With HSE06+D3, we obtain for alpha-carbon tetrafluoride [No. 15] (at 1.5 GPa) an electron effective mass m* of 0.65 mₑ.
Calculations on AgFeO2 [P63/mmc] (spins 90° spiral) with PBEsol yield a mean distance to the closest neighbouring atom of 1.967 angstrom.
Calculations on Ti$_8$Co$_3$Ag [No. 123] with MS-PBEl (remark: doubtful: it includes the strain energy of another functional's geometry) yield a formation energy of -0.3 eV/atom.
With PBEsol, we obtain for Ni$_5$InSn$_2$ [No. 160] (at 2 GPa) a cell volume per atom of 14 Å^3/atom.
Calculations on MnZnCd$_2$In$_3$ [No. 12] with MACE-MPA-0 (machine-learned potential) yield an incompressibility of 46 GPa.
With r2SCAN, we obtain for V$_3$MoN$_2$ [No. 156] an electronic density of states near the Fermi level (within about 0.2 eV) of 0.606 states/eV per atom, a modulus of rigidity (Hill average) of 119.7 GPa, an E$_{Hill}$ of 311.5 GPa, a C$_{11}$ of 446.1 GPa, a C$_{12}$ of 97.29 GPa and a C$_{13}$ of 212.9 GPa.
With PBEsol+DMFT, we obtain for ordered Fe$_3$Sn$_{0.5}$Si$_{0.5}$ [No. 123] ([110] axis strained uniaxially by +2.4%) a largest paramagnetic-state d-shell local moment at long times of 2.419 μ_B and a maximum equal-time d-shell moment of 2.650 μ_B.
With PBEsol, we obtain for dimanganese boride [No. 140] ([100] axis strained uniaxially by +3%) an electronic density of states near the Fermi level (within about 0.2 eV) of 0.776 states/eV per atom, an E$_{strain}$ of 9.041 meV atom⁻¹ and a uniaxial tensile stress (negative in compression) of 11.54 GPa.